Computed values

molybdic anhydride [P6/mmm] | DFT (PBE) | modulus of rigidity (Hill average) 101.8 GPa | Hill Young's modulus EH 252.3 GPa | C11 338.6 GPa | C12 78.58 GPa | C13 32.89 GPa | C33 494.5 GPa
ordered Mg₀.₈Cd₀.₂O [Immm] | DFT-LDA | static εr 14.4
ordered Cd₀.₅Zn₀.₅O [P3m1], (112̄0) slab, 5.2 Å slab | HSE06@PBE | calculated band gap 2.47 eV
MgGeO3 [C2/m] | MACE-MPA-0+D3(BJ) (machine-learned potential) | bulk elastic modulus 142 GPa; vs measured: MgGeO3 (ilmenite structure, R-3): bulk modulus = 187 GPa (isothermal, pressure derivative assumed 4, static compression)
HfOS [P213], neutral O vacancy, 24-atom cell | DFT (PBEsol) | average displacement of first-nearest-neighbor atoms away from the defect site 0.011 Å | largest displacement of a host atom 0.074 Å
ordered Zn₀.₅Hg₀.₅Te [P4̄m2] | PBEsol+D3(BJ)-ATM | modulus of rigidity (Hill average) 17.90 GPa | Hill Young's modulus EH 48.06 GPa | mixing energy relative to HgTe and ZnTe in the F4̄3m structure 11.47 meV per atom | Poisson's ratio (Voigt–Reuss–Hill average) 0.343 | aggregate compressional wave velocity VP 3.221 km s⁻¹ | polycrystalline transverse sound velocity 1.576 km s⁻¹
Bi2Sb2Se3Te3 [Pm] | PBE+D3(BJ) | mean atomic volume 29.6 Å^3/atom
Ag₃Ir intermetallic [Pm3̄m] | LAK | D(E) averaged from about 0.4 eV below to about 0.4 eV above EF 0.741 states/eV per atom | mixing energy relative to Ir and Ag in the Fm3̄m structure 422.2 meV per atom
NiN₂O₆ [Pa3̄], neutral vacant Ni site (Va_Ni), 36 atoms/cell | LAK | calculated HOMO-LUMO gap 0.000 eV
TiCu₆Al intermetallic [Pmm2] | SCAN | D(E) averaged from about 0.4 eV below to about 0.4 eV above EF 0.422 states/eV per atom
ordered GaSe₀.₇₅S₀.₂₅ [Cm], atomically thin sheet, number of layers: 2 | PBEsol+D3+SOC (remark: doubtful) | conduction band minimum below the vacuum level 3.86 eV
copper monoxide [P4₂/mmc], neutral O self-interstitial (Oᵢ), O-rich limit, 32-atom supercell | MACE-MPA-0 (machine-learned potential) | energy of formation 1.34 eV
ordered SiSe₁.₅S₀.₅ [C2] | SevenNet-l3i5+D3(BJ) (machine-learned potential) | modulus of rigidity (Hill average) 17.28 GPa | Hill Young's modulus EH 42.49 GPa | maximum phonon frequency at Γ (simulation cell) 484.8 cm⁻¹ | mixing energy relative to SiS₂ and SiSe₂ in the I4̄2d structure 5.424 meV per atom | Poisson's ratio (Voigt–Reuss–Hill average) 0.229 | aggregate compressional wave velocity VP 3.627 km s⁻¹
HfZrVTe₆ (hafnium zirconium vanadium telluride) [Cm] | PBE+D3(BJ) | mean atomic volume 27.1 Å^3/atom
alpha-Sr2CrO4 [I4/mmm], (001) surface, 6.3 Å film | DFT (PBEsol) | mean NN distance 2.104 Å | geometric slab thickness excluding atomic radii 3.901 Å | minimum nearest-neighbour distance 1.876 Å
InAlAsSb [P3m1], (112̄0) slab, 10.8 Å slab | r2SCAN meta-GGA | conduction band minimum below the vacuum level 3.98 eV
L21 TiAlRu₂, (110) slab, 6.4 Å slab | DFT (PBEsol) | workfunction 4.71 eV
aluminum orthotantalate [P2/c], (001) slab, 9.8 Å slab | DFT (PBEsol) | ionisation energy 6.83 eV
La₂FeAlO₆ (lanthanum iron aluminum oxide) [R3̄] | DFT-LDA | calculated largest eigenvalue gap in the neighborhood of the Fermi level 0.643 eV | calculated HOMO-LUMO gap 0.643 eV
LiMoC₂ (lithium molybdenum carbide) [R3̄m], Bi substitutional on Mo (Bi_Mo), 1 of 7 replaced | DFT (PBEsol) | D(E) averaged from about 0.4 eV below to about 0.4 eV above EF 0.467 states/eV per atom
ordered Ge₀.₇₅Si₀.₂₅ [R3m], neutral Si antisite on the Ge site (Si_Ge) (next to 3 Ge and 1 Si), 28 atoms/cell | GFN1-xTB (tight binding) | calculated HOMO-LUMO gap 0.196 eV
CdHgTe2 [R3m], neutral Hg-on-Te antisite (next to 3 Cd and 1 Hg), 28-atom cell | DFT (PBE) | calculated HOMO-LUMO gap 0.174 eV | calculated largest eigenvalue gap in the neighborhood of the Fermi level 0.281 eV
Ta₂WN₃ (tantalum tungsten nitride) [P6̄2m], (101̄0) slab, 4.5 Å slab | DFT (PBEsol) | surface formation energy 3.16 J/m^2
ordered GaP₀.₂As₀.₈ [R3m], (112̄0) slab, 7.9 Å slab | DFT (PBEsol) | mean NN distance 2.405 Å | geometric slab thickness excluding atomic radii 6.575 Å | minimum nearest-neighbour distance 2.323 Å